Computed values

| Compound | Symmetry | Theory | Calculated smallest direct gap [eV] |
|---|---|---|---|
| monoclinic SnPt₂S₂Se₄ | Cm | HSE06+D3 | 1.699 |